Calculated properties

At the HSE06 level, a C dangling bond (backed by three Si, a C adatom over a second-layer C) with added Cl near the interface of SiO2 on the polar faces of 4H-SiC (0.4 Å into the a-SiO2 from interface 1, (0001) Si face of 4H-SiC in contact with SiO2) (remark: one site in one model; a lower structure may be missing; the passivant also bonds to other atoms; the defect moves or rebonds away from this site; this method missed its lab check) shows a defect level (+2/0) above EV of 4H-SiC of 0.96 eV.

According to r2SCAN-D4//ωB97X-D3(BJ), the gas-phase dissociative ionization e⁻ + BMe2(tBu) → BMe(tBu)⁺ + CH3 + 2 e⁻ (remark: not checked against measurements) has a 0 K thermochemical limit for the reaction of 9.91 eV.

According to harmonic transition-state theory on optB88-vdW//rev-vdW-DF2, the reaction Mo((CH3)3CN)2(N(CH3)2)2* → Mo((CH3)3CN)(N(CH3)2)2* + (CH3)3CN* on Si-terminated tetragonal MoSi2(112) precovered with 19.4 Mo per nm² (surface cell area 1.65 nm²) (remark: the same calculation in rev-vdW-DF2 missed its lab check on clean surfaces' barriers; an adsorbed state may be short-lived; only an estimate, as no saddle converged; may be too fast, as any rise to the separated fragments isn't counted) has a log10(k1/s⁻¹), forward step, T = 200 °C of 11.3, a log10(k1/s⁻¹), forward step, T = 300 °C of 11.8 and a log10(k1/s⁻¹), forward step, T = 400 °C of 12.2.

At the LAK on r2SCAN geometries level, an H atom (neighbours Zn at 1.65 Å (which has 2 O), Zn at 1.73 Å (3 O); nearest O at 2.56 and 2.79 Å) at an O vacancy holding one H (charge 0; as H on metal; the missing O was bonded to 1 Ga and 2 Zn; nearest metals Zn at 1.6 Å, Ga at 1.9 Å, Zn at 1.9 Å, Zn at 3.1 Å and Zn at 3.5 Å) in amorphous Ga-Zn oxide (Ga:Zn = 1:5) (remark: a learned potential made the glass; it may ionize in a larger cell; this form is never the stable one in HSE06) shows a s contribution to the local spin moment in the PAW sphere of 0.032 electrons.

According to HSE06, wurtzite Zn0.67Mg0.33O:Sc with 8.33% cation-site substitution and 4.17% of cation sites vacant for charge compensation (stress-free, Zn26Mg16Sc4O48 SQS supercell, one configuration, monodomain) (remark: not checked against measurements) has a piezoelectric modulus e31 of -0.43 C/m2, a piezoelectric modulus e15 of -0.31 C/m2 and an effective piezoelectric stress coefficient e31,f of a clamped film of -1.82 C/m2.

According to r2SCAN+rVV10, one P atom on free-standing monolayer h-BN with a vacancy cluster of one N and its three nearest neighbours (sitting at the deepest site available to it) (remark: bonds of the sheet break open) has a magnitude of the largest atomic moment opposing the main one, in its PAW sphere of 0.46 Bohr magnetons and a max. local moment magnitude (PAW sphere) of 0.55 Bohr magnetons.

According to HSE06, S_O–F_i in α-quartz silicon dioxide (space group P3221) (global-minimum configuration found for each charge state) (remark: not checked against measurements) has a ΔE^f (q = -1, EF = Ev, hydrostatic, ΔV/V0 = -1.5%) of 131 meV, a ΔE^f (q = -1, EF = Ev, hydrostatic, ΔV/V0 = +1.5%) of -123 meV, a strain-induced shift in formation energy under -2% in-plane biaxial strain on (001), q = -1, EF = E_VBM of 344 meV, a change in defect formation energy at -1% strain under uniaxial stress along [100] for charge state -1, most favorable orientation, Fermi level at the VBM of 47 meV and a change in defect formation energy at +1% strain under uniaxial stress along [100] for charge state -1, most favorable orientation, Fermi level at the VBM of -122 meV.

According to LAK ΔSCF on r2SCAN geometries, an added N atom (bonded to 1 W at 1.90 Å and 2 Zr at 2.11 Å; 1.8 Å into the orthorhombic Hf0.5Zr0.5O2 from the electrode's outer plane that the polarization points away from) at N on O's site (1.8 Å into the orthorhombic Hf0.5Zr0.5O2 from the electrode's outer plane that the polarization points away from) in a stack of W(001)/orthorhombic Hf0.5Zr0.5O2/W(001) stack (remark: atoms' shifts narrowly missed their lab check; one small model of the interface; the oxide's binding energies are probably too high) has a Fermi-level-referenced N 1s binding energy (calibrated with one measured line) of 396.00 eV.

At the r2SCAN+rVV10 level, Br adsorbed on clean Mo(211), coverage 12.4 nm⁻² (0.97 nm² surface cell) (remark: a rebuilt layer, which a real surface needn't reach; r2SCAN+rVV10's magnetism here may be an artefact) shows a mean q_Bader(Mo) before modification, lifted surface Mo bonded to 6 added Br atoms of -0.16 e and a mean Bader charge after the modification, lifted surface Mo bonded to 6 Br of the added atoms of 1.49 e.

According to a mean-field microkinetic model on r2SCAN+rVV10//rev-vdW-DF2 (worse than guessing on published processes), the Ni(CH2CHCH2)2/SiH3Cl thermal ALD process for Ni2Si on Ni-terminated δ-Ni2Si(100) (indexed with b < a < c) (doses: 10 Pa for 2 s then 100 Pa for 10 s, with 5 s purges) (remark: this model missed its lab check; growth from the precursor alone may be false; the precursor already loosens a ligand as it lands; the model has no sink for the precursor's carbon, so any that stays limits growth; saturation is unsure, as dense layers rebuild the surface; self-limited growth, with solid C favoured) has a net Ni growth per cycle at 200 °C of 17 atoms/nm² and a net Si growth per cycle at 200 °C of 8.4 atoms/nm².

At the r²SCAN level, a Zn atom (bonded to 4 O; 3.60 Å from the defect) at interstitial H (charge -1; as H on metal; nearest metals Zn at 1.6 Å, Zn at 1.9 Å, Zn at 2.7 Å, Ga at 2.9 Å and Zn at 3.3 Å) in amorphous mixed oxide of indium, gallium and zinc in the atomic proportions 1:3:6 (remark: not checked against measurements; a learned potential made the glass; usually not the lowest form at this charge; includes a lasting rearrangement of the glass; without the cell's charged background, about 0.2 eV higher per unit of positive charge; with the core hole its sign may differ) shows a Zn 1s binding energy shift without final-state effects, relative to the Zn average in the defect-free film of 0.16 eV and an initial-state Zn 1s core-level shift (CLS) from the same atom's binding energy in the pristine structure of 0.01 eV.

At the r2SCAN ΔSCF on r2SCAN+rVV10 geometries level, a surface Co atom (bonded to 9 Co, and to Si of the adsorbate; level with the adsorbate-free surface's top heavy atom) beside reacted SiMe3(NHSiMe3) (split into C5H16NSi2 (on Co) and CH3 (on Co)) on bare (0001)-oriented cobalt surface (surface coverage 0.68 nm⁻²) (remark: its lab check passed, but had no case like this; its calibration, in a metal, may not carry over; other products may be lower; about the mean of a spin-split line) shows a Co 2p3/2 BE (vs. EF, one-point calibration to experiment) of 778.38 eV.

According to r²SCAN, a Ga atom (bonded to 4 O; 4.00 Å from the defect) at interstitial H (charge -1; as H on metal; nearest metals Ga at 1.5 Å, In at 2.7 Å, Ga at 2.8 Å, Ga at 3.5 Å and Ga at 3.6 Å) in amorphous In-Ga-O with In:Ga = 1:2 (remark: such values missed their lab check; a learned potential made the glass; usually not the lowest form at this charge; includes a lasting rearrangement of the glass; the sign means little, as η is near 1) has a C_Q (e²qQ/h) of ⁷¹Ga of -21.2 MHz and an EFG asymmetry parameter η of 0.97.

At the PBEsol level, the band of the antisymmetric Rh-N stretch of NH bonded to N and two Rh (one mode per cell) at the reacting site after the step N2H4 → NHNH2* + H* (N2H4 dissociates at a bond to H) on Rh(111) with no preadsorbed species (cell area 1.0 nm²) (remark: such values missed their lab check in r2SCAN+rVV10; the product may have lower forms) shows a harmonic normal-mode frequency of 375 cm⁻¹.

At the r²SCAN level, cobalt aluminide(211) (space group Pm-3m) (slab thickness 16.1 Å, stepped cleavage surface, lateral cell dimensions 4.88 × 7.98 Å, Al at depth 2.13 Å from the uppermost atom) shows a net Bader charge of 1.80 e and a nearest Al–Co separation of 2.414 Å.

According to r²SCAN, the point defect C_i in gallium(III) arsenide (charge 0, Cs but nearly C2v symmetry, local vibrational mode: the 2nd highest of 2) (remark: the ground state's spin is unsure) has a kinetic energy distribution (KED) fraction for the C atom in the defect of 0.92, a fraction of the mode's kinetic energy on a Ga atom 1.96 Å from the defect's C atom (larger fraction of 2 such atoms) of 0.04, a kinetic energy fraction of the mode localized on the smaller contributor of the 2 Ga neighbors at 1.96 Å from the defect C of 0.04 and an angular deviation from ⟨110⟩ of the motion of the carbon atom in the defect of 9 degrees.

According to r2SCAN with semicore states, an O atom (bonded to 1 In, 1 Ga and 1 Zn at 1.89 to 2.09 Å) in amorphous mixed oxide of indium, gallium and zinc in the atomic proportions 2:3:1 (quenched structure 7, no defects) (remark: such values missed their lab check; a learned potential made the glass) has a nuclear quadrupole coupling constant C_Q of ¹⁷O of -3.96 MHz.

According to PBEsol on HSE06 geometries, Li_Ga–Mn_Ga in gallium(III) nitride (charge +1, spin 1/2, about Cs symmetry, nucleus: Ga with 4 N at 1.93 to 1.95 Å, 5.19 Å from the atom with the most spin) (remark: the ground state is unsure; may not be the lowest state of this charge; may be spin-contaminated) has a CQ(⁶⁹Ga) of 9.53 MHz and a spin density integrated over the atom's Voronoi cell of 0.000 electrons.

At the r²SCAN level, Sc on Hf's site next to Y on Hf's site in monoclinic HfO2 (space group P21/c) (charge 0) (remark: such values missed their lab check) shows an oxygen 1s initial-state chemical shift in binding energy, referenced to the perfect lattice and averaged over the 2 atoms in the higher-valued of 2 distinct sets lying 3.0 Å from the centre of the defect of -0.17 eV, a defect-induced change in the 1s binding energy of one oxygen atom 3.1 Å from the center of the defect (initial-state model, relative to the perfect crystal) of -0.06 eV, a defect-induced change in the 1s binding energy of one oxygen atom 3.6 Å from the center of the defect (initial-state model, relative to the perfect crystal) of -0.29 eV, a defect-induced change in the 1s binding energy of one oxygen atom 3.7 Å from the center of the defect (initial-state model, relative to the perfect crystal) of -0.12 eV, a defect-induced change in the 1s binding energy of one oxygen atom 3.8 Å from the center of the defect (initial-state model, relative to the perfect crystal) of -0.46 eV and a defect-induced change in the 1s binding energy of one oxygen atom 4.3 Å from the center of the defect (initial-state model, relative to the perfect crystal) of 0.26 eV.

According to r²SCAN, N_O–Si_Y in C-type yttrium(III) oxide (charge +1, C1 symmetry, local vibrational mode: the 4th highest of 5) has a kinetic energy distribution (KED) fraction for the N atom in the defect of 0.38, a highest single-atom kinetic energy fraction of the mode among 3 O neighbors at 1.69 Å from the defect Si atom of 0.34, a kinetic energy distribution (KED) fraction for the Si atom in the defect of 0.11, a proportion of the vibrational mode's kinetic energy carried by an O neighbour 1.69 Å away from the Si of the defect (2nd greatest share of 3 such neighbours) of 0.08, a fractional contribution to the mode's kinetic energy from the 3rd largest contributor of 3 oxygen atoms 1.69 Å from the defect's silicon of 0.04 and an angular deviation from ⟨111⟩ of the motion of the nitrogen atom in the defect of 3 degrees.

At the LAK on r2SCAN geometries level, an In atom (bonded to 5 O at 2.10 to 2.12 Å) in amorphous In-Zn-O with In:Zn = 1:3 (quenched structure 5, no defects) (remark: such values missed their lab check, which had only other elements; a learned potential made the glass) shows a ¹¹⁵In C_Q of 175 MHz.

At the r2SCAN-D4/SMD//B3LYP-D4 level, hydrolysis of the Al–O bond in the Al2O3 cluster model Al(OH)F(H2O)-OAl(OH)2(H2O) by H2O in aqueous solution (microsolvated by 3 additional waters, hydrolysis in pure water) (remark: this method missed its lab check; the metal has fewer neighbors than in many solids, so may react far more easily than its film; the metal may hold too few waters; ωB97M-V's barriers on metals are below measured ones; forms with a further bridge, which can be much lower, were left out) shows a ΔG‡(25 °C, largest rise from reactants or any earlier minimum) of 40.8 kJ mol⁻¹ and a base-10 logarithm of the per-bond Eyring rate (s⁻¹) in neat water at 25 °C of 5.6.

According to r2SCAN+rVV10, a single Fe adatom at a close-packed step of Ag(100) (remark: this method missed its lab check on barriers; the adatom is metastable, as it's lower once it enters or rearranges the surface) has a diffusion barrier for hops on the terrace above the step of 0.591 eV, a diffusion barrier for hopping along the lower step edge of 0.375 eV, an energy barrier for an adatom at the upper step edge to hop down to the lower terrace of 0.842 eV, an Ehrlich-Schwoebel (ES) barrier, hopping mechanism, as descent saddle minus terrace saddle of 0.324 eV, an activation energy for step descent via the exchange mechanism, starting at the upper edge of 0.289 eV and an ES barrier for descent by exchange, E_saddle(step) − E_saddle(terrace) of -0.230 eV.

According to r²SCAN, Nb_Mo–V_S in 2H-molybdenum(IV) sulfide (2H polytype, at the measured lattice, charge -1, atom: Mo with 5 S at 2.37 to 2.40 Å, 2.4 Å from the defect) (remark: the vacancy's electrons may be shared out unevenly) has a ground-state Bader charge of Mo of 1.02 e and a Bader charge difference Δq of Mo (defective minus pristine crystal) of -0.22 e.